Computed values

When Ca1 Co2 Si2 in I4/mmm (+1% [110] uniaxial strain) is calculated with DFT-HSE06, the calculated energy gap is 0.0 eV.
When Mg1 O2 Zn1 in P4/nmm (pressurized to 2 GPa) is calculated with DFT-r2SCAN, the lattice constant a is 2.988 Å, the unit-cell edge length c is 8.446 Å, the density is 5.360 g/cm3, the average nearest-neighbor distance is 2.093 Å, the minimum first-shell coordination distance d_min of O is 2.086 Å and the maximum first-shell bond length around oxygen is 2.138 Å.
We ran DFT-r2SCAN on MgTlAlSeTe3 in P1 and found that its minimum optical phonon frequency ω_min at the Γ point (imaginary modes negative) is 49.93 cm⁻¹.
When H1 Mo2 in I4₁/amd is calculated with DFT-PBEsol, the K0 is 261 GPa.
We ran PBE0 on AgAlO2 in P63/mmc (+1.12% shear strain between [11-20] and [0001]) and found that its calculated minimum direct band gap is 4.904 eV.
When C1 Hf1 Nb1 Sn1 in P6̄m2 is calculated with DFT-r2SCAN, the mean atomic volume is 16 A^3/atom.
When Ir2 La1 Zn2 in I4/mmm is calculated with HISS+SOC, the calculated energy gap is 0.0 eV.
When Be1 Cu1 P1 in P6₃mc is calculated with SevenNet-l3i5 (machine-learned potential) (remark: without LO-TO splitting), the ω_max(Γ) is 631 cm⁻¹.
When As2 Te5 in Fdd2 is calculated with DFT-r2SCAN (remark: doubtful: it relaxed to a cell whose proportions differ from the given one's by over 8%), the conduction-band effective mass is 0.43 mₑ.
We ran PBE0 on Mg3 O1 S1 Se1 in Cc and found that its mean atomic volume is 19 A^3/atom.
We ran PET-OMat-S (machine-learned potential) on CuHg2GaTeS3 in Cm and found that its E_form is -0.3 eV per atom.
We ran DFT-PBEsol on half-Heusler ZrPdGe in F-43m and found that its c44 is 74.96 GPa, its Hill-averaged Poisson ratio is 0.320, its longitudinal wave velocity of the polycrystalline aggregate is 5.307 km/s, its polycrystalline transverse sound velocity is 2.728 km/s and its Debye temperature ΘD from the average sound velocity is 341.8 K.
When Ru1 W5 in Cmmm is calculated with DFT-HSE06 (remark: doubtful: it includes the strain energy of another functional's geometry), the E_form is 0.2 eV per atom.
When PtMn in P4/mmm (+1.6% uniaxial strain along [001]) is calculated with DFT-r2SCAN (remark: doubtful: the run may have ended in a false, metastable or unconverged electronic or spin state), the mean density of states in a window of roughly ±0.4 eV centred on EF is 0.351 states/eV per atom, the ω_max(Γ) of the simulation cell is 218.8 cm⁻¹ and the largest local magnetic moment (spin contribution) is 4.111 μB. In experiments on unstrained PtMn (P4/mmm), the ordered moment is 4.3 μB (for Mn, neutron diffraction).
When La1 N4 Sc3 in P4̄3m (at the lattice parameters of YSc₃N₄) is calculated with DFT-r2SCAN, the average nearest-neighbor distance is 2.133 Å and the ⟨dNN⟩ (La site, 4-fold coordination) is 2.327 Å.
When Ag4 Si1 in I4̄2m is calculated with DFT-PBEsol, the mean density of states in a window of roughly ±0.2 eV centred on EF is 0.123 states/eV per atom, the G_VRH is 28.86 GPa, the aggregate Young's modulus Y (VRH) is 79.25 GPa, the c11 is 112.2 GPa, the c12 is 94.46 GPa and the c13 is 93.16 GPa.